GaN, silver in an interstitial position (Ag_i), charge +2, spin 1/2, about Cs symmetry, nucleus: Ga with 4 N at 1.94 to 1.96 Å, 2.68 Å from the atom with the most spin by HSE06 (remark: the isotropic part lacks core polarization) -> gallium-69 contact hyperfine constant -22.1 MHz, anisotropic part (A∥ − a_iso)/2 of the ⁶⁹Ga hyperfine interaction 0.33 MHz